Computed values

Task: estimate the GLLB-SC result for CdGeCl6 (space group R-3) (at the lattice parameters of CdSnCl6).
Answer: directionally averaged hole effective mass (harmonic mean) 2.100 m_0

Task: estimate the OFR2 result for Au4ZrS4 (space group I-42m).
Answer: heat of formation -0.3 eV atom⁻¹

Q: What does PET-OMAD-S (machine-learned potential) give for NiCuAl2 (space group P4/mmm) (+2% biaxial strain parallel to (001))?
A: The cell volume per atom is 12 Å³/atom.

Q: What does r2SCAN+rVV10 give for Cu3Ag6In2 (space group C2/m)?
A: The cell volume per atom is 16 Å³/atom.

Q: What does LDA give for a 2D slab of ordered MoSe0.75Te1.25 (remark: doubtful)?
A: The WF is 5.2 eV.

Q: What does GW (G₀W₀@PBEsol) give for MgZn5S6 (space group C222) (-3% strain along [001], no Poisson relaxation)?
A: The strong-absorption edge at α = 10 × 10⁴ cm⁻¹ is 4.864 eV, the reflectance R at λ = 589 nm is 15.74 %, the real refractive index (589 nm) is 2.316, the 589 nm extinction coefficient is 0.000, the real refractive index (193 nm) is 3.253 and the 193 nm extinction coefficient is 0.841.

Q: What does MACE-MPA-0 (machine-learned potential) give for RhCu5Ir3 (space group Imm2)?
A: The bulk modulus is 196 GPa.

Task: estimate the RPA@r2SCAN result for PbHfSe3 (space group Amm2).
Answer: heat of formation -0.9 eV atom⁻¹

Task: estimate the HSE result for LaNiGe (space group P63/mmc).
Answer: N(E) within ~0.2 eV of E_F 0.607 states/eV per atom

Q: What does HSE06+D3 give for Rn (space group Fm-3m)?
A: The calculated lowest direct band-gap energy E_dir is 6.072 eV and the median photon energy of the optical transitions is 10.43 eV.

Task: estimate the LDA result for CdS (space group R3m) (-1.5% uniaxial strain along [1-100]).
Answer: conduction-band effective mass 0.12 m_0
In experiments on unstrained CdS (P63mc), the electron mass is 0.2 m_e (0 K).

Task: estimate the r²SCAN result for Cd2CrAl3O8 (space group R-3m) (at the lattice parameters of Zn2CrAl3O8) (remark: doubtful).
Answer: directionally averaged hole effective mass (harmonic mean) 7.688 m_0

Task: estimate the GLLB-SC result for Si2CN4 (space group Aea2) (-3% biaxial strain parallel to (010)) (remark: doubtful).
Answer: directionally averaged hole effective mass (harmonic mean) 2.751 m_0

Task: estimate the HSE result for K4Ca4AsP3 (space group P-1).
Answer: energy relative to the ordered I4mm structure -0.204 meV atom⁻¹

Q: What does PET-OMat-S (machine-learned potential) give for Ta3W2CN4 (space group P3m1)?
A: The arithmetic mean of the Voigt and Reuss shear moduli is 202.6 GPa, the Young's modulus (Voigt–Reuss–Hill average) is 508.1 GPa, the elastic modulus C11 is 629.5 GPa, the elastic modulus C12 is 198.8 GPa, the elastic modulus C13 is 186.0 GPa and the elastic modulus C33 is 702.4 GPa.

Q: What does r²SCAN give for Zn2GaAl3O8 (space group Cm) (at the lattice parameters of Zn2InAl3O8)?
A: The conduction-band effective mass is 0.31 m_0.

Task: estimate the MACE-MPA-0 (machine-learned potential) result for HfNi7 (space group P-6m2).
Answer: heat of formation -0.2 eV atom⁻¹

Q: What does GGA-PBEsol give for copper metavanadate (CuV2O6) (space group P-1)?
A: The magnetic moment per atom is 0.1 μB/atom.

Q: What does HSE give for Zn7CuO8 (space group P4/mmm) (+1% biaxial strain parallel to (110)) (remark: doubtful)?
A: The calculated bandgap energy is 0.9 eV.

Q: What does r²SCAN give for B4P3Sb (space group Amm2)?
A: The bulk modulus is 147 GPa.

Task: estimate the optB86b-vdW result for 1T-platinum disulfide (space group P-3m1) (sheared by +4.5% between the [11-20] and [0001] axes) (remark: doubtful).
Answer: directionally averaged hole effective mass (harmonic mean) 0.511 m_0

Task: estimate the GGA-PBEsol result for Ta3NbW2Co2 (space group Pmm2) (on the lattice of Ta3NbW2Ru2).
Answer: N(E) within ~0.2 eV of E_F 0.930 states/eV per atom, spin polarization ratio near the Fermi energy 13.61 % and largest atomic spin magnetic moment 1.010 μB

Q: What does GFN1-xTB (tight binding) give for Ga5Al2N7 (space group Imm2) (Imm2 order with 43% unlike pairs)?
A: The cell volume per atom is 13 Å³/atom.

Q: What does MACE-MPA-0 (machine-learned potential) give for VZnCd2 (space group P4/mmm)?
A: The arithmetic mean of the Voigt and Reuss shear moduli is 33.16 GPa, the Young's modulus (Voigt–Reuss–Hill average) is 86.50 GPa, the elastic modulus C11 is 99.25 GPa, the elastic modulus C12 is 60.74 GPa, the elastic modulus C13 is 59.99 GPa and the elastic modulus C33 is 102.7 GPa.

Q: What does HSE give for Sr2AuAsO6 (space group C2/m) (+0.75% biaxial strain parallel to (010))?
A: The cell volume per atom is 13 Å³/atom.

Task: estimate the GGA-PBEsol result for CoIr2Zn (space group P4mm).
Answer: lowest zone-center optical phonon frequency (negative if imaginary) 127.2 cm-1

Task: estimate the HSE12s+SOC result for Sr2ZrPt3Sb4 (space group P-4m2) (+2.4% biaxial strain parallel to (001)).
Answer: N(E) within ~0.2 eV of E_F 0.329 states/eV per atom

Q: What does r2SCAN+rVV10 give for Ga5NPAs3 (space group Cm) (at p = 8 GPa)?
A: The calculated bandgap energy is 0.4 eV.

Task: estimate the GFN1-xTB (tight binding) result for Rh8Cu (space group I4/mmm).
Answer: cell volume per atom 14 Å³/atom

Task: estimate the GGA-PBEsol result for BaYZn2Ga2 (space group P-3m1).
Answer: heat of formation -0.5 eV atom⁻¹

Task: estimate the HSE06+D3 result for C14H16Cl2N2O6 (space group P-1) (at p = 1 GPa).
Answer: calculated bandgap energy 2.5 eV

Q: What does PET-OMat-S (machine-learned potential) give for PuIn2 (space group Cmmm) (remark: not the ground state)?
A: The Θ_D (elastic) is 173.9 K.